r2SCAN meta-GGA gives Al4N3P (space group P3m1, #156) a mean atomic volume of 12 Å3/atom.